DFT results

1. ThCo2B6 in Immm: r2SCAN mass per unit volume 8.34 g/cm³, energy relative to the most stable decomposition products 93 meV/atom, atomization energy per atom 6.28 eV/atom, total density of states (TDOS) at E$_F$ 0.35 per eV per atom
2. Sc2TiO5 in Cc: r²SCAN+rVV10 mass per unit volume 3.94 g/cm³, energy relative to the most stable decomposition products 22 meV/atom, atomization energy per atom 7.14 eV/atom
3. RbCu$_2$I$_3$ in Cmcm: HSE06 calculated direct gap E$_g$^dir 3.55 eV
4. Ba$_2$SrCoO$_4$ in C2/c: r²SCAN+U mass per unit volume 5.71 g/cm³, energy relative to the most stable decomposition products 60 meV/atom
5. ScFeRhGe in F-43m, no spin: r2SCAN E$_{form}$ -0.48 eV/atom
6. RbCrCl$_3$ in P3$_1$21: r²SCAN+U net magnetic moment μ 0.80 Bohr magnetons per atom
7. LiOsO2F2 in I41md: a study of an altermagnet's splitting in HSE06 (with r²SCAN's k-mesh correction) mean altermagnetic spin-splitting energy calculated with the HSE06 hybrid functional 0.265 eV
8. MoNiSi in Pnma: r2SCAN mass per unit volume 8.06 g/cm³, atomization energy per atom 5.47 eV/atom, total density of states (TDOS) at E$_F$ 0.55 per eV per atom